Calculations on L12 ytterbium trialuminide with r²SCAN yield a magnetic moment of 0.0 μB per atom.